First-principles data

- α-cristobalite SiO2(101) with 4.9 Q3 silanols (single Si-OH) per nm², reaction O-SiPh(OMe)2* + H2O → O-Si(OH)(OMe)2* + C6H6 (co-reactant's ligand exchange; following O-H* + SiPh(OMe)3 → O-SiPh(OMe)2* + MeOH; the grafted Si is bonded to one O of the surface), periodic surface cell, 1.63 nm²: HSE06-D3(BJ)//r2SCAN+rVV10 (remark: not checked against measurements) adsorption energy before reaction (negative if bound) -0.74 eV, energy of reaction between isolated reactants and isolated products -0.72 eV, best-site reaction energy including product desorption, from separated reactants to separated products (best of the sites found) -0.95 eV, reaction energy to the adsorbed product state, referenced to the separated reactants, before desorption -1.12 eV, energy needed to release the adsorbed product into the gas phase 0.41 eV
- Si(110) with H termination away from the reaction site, reaction SiH3Cl(g) → SiH3* + Cl* (dissociative adsorption) at two bonded surface atoms (bare Si and bare Si), periodic surface cell, 1.25 nm²: HSE06-D3(BJ)//r2SCAN+rVV10 with a CCSD(T) cluster correction (remark: not checked against measurements) adsorption energy before reaction (negative if bound) -0.39 eV, E_rxn (product vs. separated reactants) -2.43 eV